First-principles data

Q: What does r2SCAN meta-GGA give for CaInN in Pmma?
A: The G is 32 GPa and the elastic modulus is 79 GPa.

Q: What does r2SCAN meta-GGA give for LaInN2 in Pnma?
A: The G is 65 GPa and the elastic modulus is 169 GPa.

Task: estimate the DFT (PBEsol) result for Y2MgRh2 in P4/mbm.
Answer: G 30 GPa and elastic modulus 81 GPa

Task: estimate the r2SCAN meta-GGA result for BaZr2Ir3PtAl2 in P4/nmm.
Answer: G 39 GPa and elastic modulus 96 GPa

Q: What does r2SCAN+rVV10 give for Na2ZrGe2O7 in P-1?
A: The G is 36 GPa and the elastic modulus is 94 GPa.

Q: What does r2SCAN meta-GGA give for Mg7Cu8CdP8 in Pm?
A: The G is 50 GPa and the elastic modulus is 128 GPa.

Task: estimate the r2SCAN meta-GGA result for ZnSc5Nb6O24 in P1.
Answer: G 66 GPa and elastic modulus 176 GPa

Q: What does r2SCAN meta-GGA give for Li4Sc3Zr7Ir8Cu3Sn6Sb4 in Cm?
A: The G is 69 GPa and the elastic modulus is 177 GPa.

Task: estimate the r2SCAN+rVV10 result for InGa7Sb8 in F-43m.
Answer: G 32 GPa and elastic modulus 81 GPa

Task: estimate the r2SCAN meta-GGA result for Li2Si4O9 in Ccc2.
Answer: G 43 GPa and elastic modulus 105 GPa

Q: What does r2SCAN meta-GGA give for cubic dititanium carbide?
A: The G is 81 GPa and the elastic modulus is 206 GPa.

Q: What does r2SCAN meta-GGA give for Li12BiNb3O16 in R3m?
A: The G is 60 GPa and the elastic modulus is 149 GPa.